First-principles data

Within LAK on r2SCAN geometries, a Ga atom (bonded to 4 O; 3.54 Å from the defect) at an O vacancy holding one H (charge -1; as H on metal; the missing O was bonded to 1 In and 2 Ga; nearest metals Ga at 1.7 Å, In at 1.8 Å, Ga at 2.1 Å, Ga at 3.0 Å and Ga at 3.5 Å) in amorphous In-Ga-Zn oxide (In:Ga:Zn = 2:3:1) (remark: such values missed their lab check; a learned potential made the glass; the structure isn't a minimum in HSE06; metals trap two of the electrons, and in HSE06 such forms are almost never as stable as charge +1; includes a lasting rearrangement of the glass) is found to have a quadrupole interaction constant C_Q of the ⁷¹Ga nucleus of -14.0 MHz.